Within HSE06, monoclinic P21/c Hf0.5Zr0.5O2 with 18.8% cation-site Fe doping and 4.69% of O sites vacant for charge compensation (zero stress, one Hf13Zr13Fe6O61 special quasirandom structure (SQS)) (remark: not checked against measurements; an electronic state is unsure) is found to have a mean optical permittivity of 4.45.